CuPd<sub>2</sub>V (P4/mmm) by hybrid DFT (HSE06) (remark: doubtful: it includes the strain energy of another functional's geometry) => heat of formation -0.24 eV per atom
PdSiTi (Pnma), Mn<sub>Ti</sub> defect, 12.5% Mn by hybrid DFT (HSE06) (remark: doubtful: the cell isn't fully relaxed) => theoretical energy of the lowest unoccupied state relative to the highest occupied state 0.000 eV, total magnetic moment per cell 3.5 Bohr magnetons, largest atomic spin magnetic moment 4.255 Bohr magnetons